Crystal	Case	Theory	Remark	Result
Mo (110), bare	reaction MoO2Br2 → MoOBr2* + O*, 1.12 nm² cell, gas at 10 Pa	transition-state theory on rev-vdW-DF2//r2SCAN+rVV10	this method missed its lab check on sticking probabilities; a higher saddle may lie on the way; a structure isn't fully relaxed; an unconfirmed saddle; other bonds change too; the adsorbed molecule has a nearly broken bond; the product can fall back, so it assumes a further step that takes 1 s; with estimated vibrations	log10 of the net rate per site in s⁻¹, ignoring competing reactions (150 °C) 3.8; log10 of the net rate per site in s⁻¹, ignoring competing reactions (250 °C) 3.2; log10 of the net rate per site in s⁻¹, ignoring competing reactions (350 °C) 2.7; log10 of the net rate per site in s⁻¹, ignoring competing reactions (450 °C) 2.3
a-TiO$_{2}$ with a surface OH coverage of 4.1 per nm²	reaction O-H* + MoO2Cl2 → O-MoO2Cl* + HCl at a full inhibitor layer of acetylacetone (enol) (bound by Hacac + OH* → C5H7O2* + H2O; 2.0 per nm²), less one molecule per cell,, 1.46 nm² cell, gas at 10 Pa	transition-state theory on ωB97M-V//r2SCAN+rVV10	not checked against measurements; from a constrained structure, not a true saddle; one patch of a glass that a learned potential made; with estimated vibrations	log10 of the net rate per site in s⁻¹, ignoring competing reactions (250 °C) 3.1; log10 of the net rate per site in s⁻¹, ignoring competing reactions (400 °C) 2.3; log10 of the net rate per site in s⁻¹, ignoring competing reactions (550 °C) 1.8
native oxide of tungsten, modeled as amorphous WO$_{3}$ with 4.1 OH per nm²	reaction O-H* + Hf(OtBu)4 → O-Hf(OtBu)3* + tBuOH (Hf(OtBu)4 = tetrakis(tert-butoxo)hafnium), 1.46 nm² cell, gas at 10 Pa	transition-state theory on ωB97M-V//r2SCAN+rVV10	r2SCAN+rVV10 missed its lab check on sticking probabilities; an upper limit; no saddle was found; one patch of a glass that a learned potential made	log10 of the net rate per site in s⁻¹, ignoring competing reactions (150 °C) 4.1; log10 of the net rate per site in s⁻¹, ignoring competing reactions (250 °C) 4.0; log10 of the net rate per site in s⁻¹, ignoring competing reactions (350 °C) 4.0; log10 of the net rate per site in s⁻¹, ignoring competing reactions (450 °C) 4.0
W (110), bare	reaction HfI4 → HfI3* + I* at a full inhibitor layer of trimethoxy(propyl)silane (bound by Si(nPr)(OMe)3 → SiC5H13O2* + CH2O* + ½ H2; 2.0 per nm²), 1.48 nm² cell, gas at 10 Pa	transition-state theory on optB88-vdW//r2SCAN+rVV10	not checked against measurements; from a constrained structure, not a true saddle; the inhibitors move aside, over an unknown barrier; the product can fall back, so it assumes a further step that takes 1 s; with estimated vibrations	log10 of the net rate per site in s⁻¹, ignoring competing reactions (150 °C) -1.5; log10 of the net rate per site in s⁻¹, ignoring competing reactions (250 °C) -4.0; log10 of the net rate per site in s⁻¹, ignoring competing reactions (350 °C) -5.6
methylated amorphous SiO$_{2}$ as a model for SiOCH, with 2.8 Si–CH$_{3}$ nm⁻² and 1.4 OH nm⁻²	reaction O-H* + SiMe3(NHSiMe3) → O-SiMe3* + SiMe3(NH2) (SiMe3(NHSiMe3) = hexamethyldisilazane), 1.45 nm² cell, gas at 10 Pa	transition-state theory on r2SCAN+rVV10	this method missed its lab check on sticking probabilities; one patch of a glass that a learned potential made; the slab may have a lower form	log10 of the net rate per site in s⁻¹, ignoring competing reactions (150 °C) -2.6; log10 of the net rate per site in s⁻¹, ignoring competing reactions (250 °C) -2.8; log10 of the net rate per site in s⁻¹, ignoring competing reactions (350 °C) -2.8; log10 of the net rate per site in s⁻¹, ignoring competing reactions (450 °C) -2.9
Ru (0001), bare	reaction [C5H6O2]H* + Hf(MeCp)2Me(OMe) → [C5H6O2]Hf(MeCp)2(OMe)* + CH4 (Hf(MeCp)2Me(OMe) = methoxo(methyl)bis(methylcyclopentadienyl)hafnium) at a full inhibitor layer of acetylacetone (enol) (bound by Hacac → C5H7O2* + ½ H2; 2.5 per nm²), less one molecule per cell,, 1.57 nm² cell, gas at 10 Pa	transition-state theory on optB88-vdW//r2SCAN+rVV10	not checked against measurements; with estimated vibrations	log10 of the net rate per site in s⁻¹, ignoring competing reactions (150 °C) -6.1; log10 of the net rate per site in s⁻¹, ignoring competing reactions (250 °C) -5.7; log10 of the net rate per site in s⁻¹, ignoring competing reactions (350 °C) -5.5
amorphous Si3N4 with 4.3 NH2 and 4.3 NH per nm²	reaction N-H* + Hf(NMe2)4 → N-Hf(NMe2)3* + HNMe2 (Hf(NMe2)4 = tetrakis(dimethylamido)hafnium) at a full inhibitor layer of pivalic acid (bound by tBuCOOH + NH2* → C5H9O2* + NH3; 3.4 per nm²), 1.16 nm² cell, gas at 10 Pa	transition-state theory on optB88-vdW//r2SCAN+rVV10	not checked against measurements; from a constrained structure, not a true saddle; its edge-sharing tetrahedra may be unusually reactive; one patch of a glass that a learned potential made; the final products' energy is unknown; the slab has a lower form; with estimated vibrations	log10 of the net rate per site in s⁻¹, ignoring competing reactions (150 °C) -112.9; log10 of the net rate per site in s⁻¹, ignoring competing reactions (250 °C) -92.6; log10 of the net rate per site in s⁻¹, ignoring competing reactions (350 °C) -78.8
clean TiC(100) surface	reaction BuSH → SBu* + H* (by S-H scission; BuSH = butanethiol), 1.21 nm² cell, gas at 10 Pa	transition-state theory on r2SCAN+rVV10	this method missed its lab check on sticking probabilities; the product can fall back, so it assumes a further step that takes 1 s	log10 of the net rate per site in s⁻¹, ignoring competing reactions (150 °C) 4.4; log10 of the net rate per site in s⁻¹, ignoring competing reactions (250 °C) 2.3; log10 of the net rate per site in s⁻¹, ignoring competing reactions (350 °C) -0.3; log10 of the net rate per site in s⁻¹, ignoring competing reactions (450 °C) -2.1